Simulation summary

DD-PBE0 predicts that interstitial H in amorphous In-Ga-Sn-Zn oxide (In:Ga:Sn:Zn = 2:1:1:2) (145-atom sample no. 5) (remark: a learned potential made the glass; not checked against measurements) has a depth of the (+1/-1) level below the conduction band edge with each charge state at its most stable site and only the hydride counted at -1 of -0.79 eV and a (+1/-1) charge transition level below the conduction band minimum, between the most stable site of each charge state of -0.24 eV.